{"compound": "Ti₃NbAu₂C₂", "space_group": "P3m1, #156", "method": "DFT-r2SCAN", "closest Ti–C contact distance [Å]": 2.11, "closest Nb–C contact distance [Å]": 2.18, "closest Ti–Au contact distance [Å]": 2.84}
{"compound": "starovaite (KCu₅V₃O₁₃)", "method": "DFT-HSE06", "calculated bandgap [eV]": 3.27}
{"compound": "CaLaAl2", "space_group": "Amm2", "method": "DFT-r2SCAN", "La 5d PDOS per atom integrated over occupied states": 2.2, "centroid of the occupied La 5d PDOS (E_F = 0) [eV]": -1.28, "La 4f PDOS per atom integrated over occupied states": 0.1, "centroid of the occupied La 4f PDOS (E_F = 0) [eV]": -0.86, "Al 3p PDOS per atom integrated over occupied states": 2.5, "centroid of the occupied Al 3p PDOS (E_F = 0) [eV]": -1.41}
{"compound": "SbAsO₄", "space_group": "C2/c, #15", "method": "DFT-r2SCAN", "closest As–O contact distance [Å]": 1.83, "closest Sb–O contact distance [Å]": 1.95}
{"compound": "Eu₃Co₂In₁₅", "space_group": "P4/mbm, #127", "method": "DFT-r2SCAN", "total magnetic moment per atom [μB/atom]": 0.00}
{"compound": "CaPt₄Tl", "space_group": "F4̄3m, #216", "method": "DFT-r2SCAN", "ε′(633 nm)": 5.3, "imaginary part of the dielectric function at 633 nm": 31}
{"compound": "La₅Sn₃As", "space_group": "P6₃/mcm, #193", "method": "DFT-r2SCAN", "closest La–As contact distance [Å]": 2.98, "closest La–Sn contact distance [Å]": 3.37}
{"compound": "Fr₂CoO₃", "space_group": "Cmcm, #63", "method": "r²SCAN+U", "enthalpy of formation [eV/atom]": -1.31}
{"compound": "CrFe3Pd12", "space_group": "P4/mmm", "method": "DFT-r2SCAN", "Cr 3d projected DOS at the Fermi level (states/eV per Cr atom)": 1.21, "Fe 3d projected DOS at the Fermi level (states/eV per Fe atom)": 0.44, "Pd 4d projected DOS at the Fermi level (states/eV per Pd atom)": 0.55}
{"compound": "C₅H₉FN₂O₃", "space_group": "P2₁2₁2₁, #19", "method": "r²SCAN+rVV10", "enthalpy of formation [eV/atom]": -0.61}
{"compound": "Ta₆Mo₅Cr", "space_group": "Immm, #71", "method": "DFT-r2SCAN", "mean atoms-in-molecules (AIM) basin volume for Ta [Å³]": 15.8, "mean atoms-in-molecules (AIM) basin volume for Mo [Å³]": 17.9, "mean atoms-in-molecules (AIM) basin volume for Cr [Å³]": 13.9}
{"compound": "Tb₄FeGa₁₂", "space_group": "Im3̄m, #229", "method": "DFT-r2SCAN", "elastic constant C11 [GPa]": 159, "elastic constant C12 [GPa]": 45.7, "elastic constant C44 [GPa]": 54.9}
{"compound": "Ba₂NpO₅", "space_group": "C2/c, #15", "method": "r²SCAN+U", "absolute local spin moment on Np including SOC [μ_B]": 0.92}
{"compound": "La3Fe2Ge2N3", "space_group": "I4/mmm", "method": "DFT-r2SCAN", "elastic constant C11 [GPa]": 180, "elastic constant C12 [GPa]": 99.6, "elastic constant C13 [GPa]": 80.6, "elastic constant C33 [GPa]": 262, "elastic constant C44 [GPa]": 69.7, "elastic constant C66 [GPa]": 72.0}
{"compound": "Cs₄PdGe₂O₇", "space_group": "P1̄, #2", "method": "DFT-r2SCAN", "energy spacing of the two uppermost valence bands [eV]": 0.05}
{"compound": "SrMg₂N₂", "space_group": "P3̄m1, #164", "method": "DFT-r2SCAN", "EFG V_zz (Sr) [×10²¹ V/m²]": -6.30, "Sr quadrupolar asymmetry parameter η_Q": 0.00, "size of the Sr NMR quadrupolar coupling C_Q [MHz]": 46.5, "highest-frequency Sr NQR line [MHz]": 7.74, "EFG V_zz (Mg) [×10²¹ V/m²]": 1.03, "Mg quadrupolar asymmetry parameter η_Q": 0.00}
{"compound": "Ti₂NbC₂", "space_group": "C2/c, #15", "method": "DFT-r2SCAN", "(ρλ)_max (worst transport axis) [×10⁻¹⁶ Ω m²]": 18.4}
{"compound": "PbCo₃(CO₃)₄", "space_group": "R32, #155", "method": "r²SCAN+U", "E_hull [meV/atom]": 34, "density ρ [g/cm^3]": 4.83, "SOC-corrected formation energy [eV/atom]": -1.486}
{"compound": "C₁₄H₁₇BF₂N₄", "space_group": "P1̄, #2", "method": "DFT-HSE06", "calculated bandgap [eV]": 1.42}
{"compound": "K₂MnI₂Br₂", "space_group": "C2/m, #12", "method": "r²SCAN+U+rVV10", "total magnetic moment per atom [μB/atom]": 0.00}
{"compound": "MgIn", "space_group": "Pmma", "method": "DFT-r2SCAN", "remark": "metallic, and in good metals electrons carry most of the heat", "bulk/shear modulus ratio": 4.28, "longitudinal sound velocity [km/s]": 3.43, "S-wave velocity V_S [km/s]": 1.45, "v_m [km/s]": 1.64, "characteristic Debye temperature Θ [K]": 172, "minimum lattice thermal conductivity [W m-1 K-1]": 0.44}
{"compound": "zinc metastannate (ZnSnO₃)", "space_group": "R3̄c, #167", "system": "119Sn Mössbauer spectrum", "method": "DFT-r2SCAN", "Sn isomer shift relative to CaSnO₃ or SnO₂ [mm/s]": 0.06, "ΔE_Q(Sn) [mm/s]": 0.03, "EFG V_zz (Sn) [×10²¹ V/m²]": -0.36, "Sn quadrupolar asymmetry parameter η_Q": 0.00}
{"compound": "CsEr₃Se₅", "space_group": "Pnma, #62", "method": "DFT-HSE06", "remark": "4f levels left out", "calculated bandgap [eV]": 2.24}
{"compound": "Cs₃Ag₂PuCl₉", "space_group": "P3̄m1, #164", "method": "r²SCAN+U", "magnetization [T]": 0.10, "P(E_F) [%]": 90}
{"compound": "LiPbI3", "space_group": "P21/m", "method": "r²SCAN+rVV10 shifted to the HSE06 gap", "static refractive index n(0)": 2.23, "electronic part of the relative permittivity (ε_el)": 4.99, "index of refraction n for 589 nm light": 2.37, "static electronic birefringence": 0.071, "birefringence at 589 nm": 0.096, "constringence": 12}
{"compound": "La6Mg2CoN", "space_group": "I4/m", "method": "DFT-r2SCAN", "plasma frequency ω_p [eV]": 2.11, "rms band velocity at the Fermi level [×10⁵ m/s]": 2.15, "ρ_0λ product [×10⁻¹⁶ Ω m²]": 25.8, "minimum plasma frequency [eV]": 1.80, "maximum plasma energy ħω_p [eV]": 2.25, "resistivity–mean free path product along the best axis [×10⁻¹⁶ Ω m²]": 23.1}
{"compound": "Rb₃Tl₃CdBr₈", "space_group": "R3̄m, #166", "method": "DFT-HSE06", "calculated bandgap [eV]": 4.19}
{"compound": "C₂₈H₂₆Cu₂N₆S₄", "space_group": "P1̄, #2", "method": "r²SCAN+rVV10", "electron DOS mass m_de [m_e]": 7.6, "conduction-band effective DOS at 300 K [cm^-3]": 5.3e+20, "energy separation to the next conduction band [eV]": 0.39, "hole effective mass [m_e]": 3.2, "density-of-states mass m_d* for holes [m_e]": 8.3, "valence-band effective DOS at 300 K [cm^-3]": 6e+20}
{"compound": "ordered Sr₁.₅Ca₃.₅Au₂", "space_group": "C2/m, #12", "method": "DFT-r2SCAN", "mean atoms-in-molecules (AIM) basin volume for Sr [Å³]": 25.2, "mean atoms-in-molecules (AIM) basin volume for Ca [Å³]": 21.8, "mean atoms-in-molecules (AIM) basin volume for Au [Å³]": 58.3}
{"compound": "Mg₂Pt₅Au", "space_group": "Pbam, #55", "method": "DFT-r2SCAN", "mean atoms-in-molecules (AIM) basin volume for Mg [Å³]": 5.0, "mean atoms-in-molecules (AIM) basin volume for Pt [Å³]": 19.0, "mean atoms-in-molecules (AIM) basin volume for Au [Å³]": 19.0}
{"compound": "SmAg(C2O4)(SO4)·2H2O", "space_group": "P21/c", "method": "r²SCAN+rVV10", "electron band mass [m_e]": 4.60}
{"compound": "indium monofluoride (InF)", "space_group": "Pbcm, #57", "method": "r²SCAN+rVV10", "electron effective mass along [001] [m_e]": 0.24, "electron effective mass along b [m_e]": 0.32, "electron effective mass along the a axis [m_e]": 0.50}